[optB88-vdW] LaNiN in P42/mmc: DOS near E_F (about ±0.2 eV) = 0.481 states/eV per atom
[GGA-PBEsol] MgTi4InN2 in P-6m2: bulk modulus = 127 GPa